| formula | theory | remark | result |
|---|---|---|---|
| vapor-phase abstraction reaction of SiCl(CH3)3 with bromine atoms producing SiCl(CH2)(CH3)2 and HBr | CCSD(T)//ωB97X-D3(BJ) | the same calculation in ωB97M-V missed its lab check on activation energies; the saddle lies below the separated products; a lower saddle may exist; its basis overbinds saddles with such heavy atoms, so the barrier is probably too low | activation enthalpy at 298 K (from separated reactants, doublet path) 51.4 kJ/mol |
| protonolysis reaction NbClF4(g) + HCl(g) → NbCl2F3(g) + HF(g) | ωB97M-V//ωB97X-D3(BJ) | this method missed its lab check on activation energies; the saddle lies below the separated products | activation enthalpy at 298 K (from separated reactants, singlet path) 26.1 kJ/mol |
| protonolysis reaction WF6(g) + HBr(g) → WBrF5(g) + HF(g) | CCSD(T)//ωB97X-D3(BJ) | the same calculation in ωB97M-V missed its lab check on activation energies; part of the path wasn't followed, so the barrier may be higher; its basis overbinds saddles with such heavy atoms, so the barrier is probably too low | activation enthalpy at 298 K (from separated reactants, singlet path) 110.1 kJ/mol |
| the gas-phase abstraction Pt(CH3)2(CO)2 + OH → Pt(CH2)(CH3)(CO)2 + H2O | ωB97M-V//ωB97X-D3(BJ) | this method missed its lab check on activation energies | activation enthalpy at 298 K (from separated reactants, doublet path) -4.6 kJ/mol |